DFT results

- WMoIrPt (Pmmm): HSE12 (remark: without LO-TO splitting) top optical phonon 202 cm-1